DFT results

Q: What does r2SCAN meta-GGA give for trigonal LaNiPdAl (space group P3̄m1, #164)?
A: The ρ × λ (worst axis) is 21.4 ×10⁻¹⁶ Ω m².